hybrid DFT (HSE06) predicts that orthorhombic AlGa₃AsSb₃ [Pmm2] has a theoretical maximum gap around the Fermi energy of 0.832 eV and a theoretical occupied-unoccupied gap of 0.832 eV.
DFT-PBEsol gives orthorhombic CoHf₃ [Cmcm] an average DOS within approximately ±0.4 eV of the Fermi level of 1.151 states/eV per atom.